formula  symmetry  system  theory  remark  result
C1 Pb1 Si1 Sn1  Pmn2_1  -  PBEsol  -  lattice constant a 3.179 Å; lattice constant b 9.484 Å; lattice constant c 5.281 Å; density 7.635 g/cm³; mean distance to the nearest neighbour 2.281 Å; mean distance from Pb to its 8 nearest neighbours 3.197 Å
Ge1 Hg1 Se2  -  2D slab, parallel-stacked bilayer, Se on top of Se  r2SCAN  doubtful  ionization energy 5.76 eV
Cu1 Ga1 S1 Se1  I2_12_12_1  3:3 superlattice  PET-OMAD-S (machine-learned potential)  -  formation energy -0.53 eV/atom
Ru-Pd compound RuPd  R-3m  1:1 superlattice  LDA  -  resistivity times mean free path, ρλ (along c) 4.550 10⁻¹⁶ Ω m²
InSe (indium(II) selenide)  -  2D slab, 180°-twisted bilayer, Se-on-In stacking  PBE+D3(BJ)  -  lattice constant a 4.016 Å; mean distance to the nearest neighbour 2.655 Å; height between the outermost atoms 13.77 Å; spacing of the two layers' centres 8.391 Å
Ag-Cu-In-Sn compound Ag5CuInSn  Pmm2  1:1 superlattice  PW91  doubtful: it includes the strain energy of another functional's geometry  formation energy 0.00 eV/atom
N6 Nb1 Ti2 W1 Zr2  P3m1  2:2 superlattice  PET-MAD-S 1.6 (machine-learned potential)  -  formation energy -1.46 eV/atom
Mg2RbAgF6  P4/mmm  2 + 2 superlattice  PET-MAD-S 1.6+D3(BJ) (machine-learned potential)  -  formation energy -3.19 eV/atom
Ge1 Si1 Ti1 Zr1  Pm  1:1 superlattice  r2SCAN  -  theoretical band gap 0.00 eV
titanium vanadium oxide TiVO4  Cmmm  1:1 superlattice  PBEsol  -  formation energy -2.77 eV/atom
Zr2Ta2Si3Ge  Pm  -  PET-MAD-S 1.6 (machine-learned potential)  -  shear modulus (Hill average) 72.33 GPa; Young's modulus (Hill average) 185.5 GPa; highest zone-centre vibration of the computed cell 428.1 cm⁻¹; Poisson's ratio (Hill average) 0.282; longitudinal speed of sound in a polycrystal 5.324 km/s; transverse speed of sound in a polycrystal 2.931 km/s
defect chalcopyrite cadmium gallium sulfide  -  -  PBE  -  formation energy -0.68 eV/atom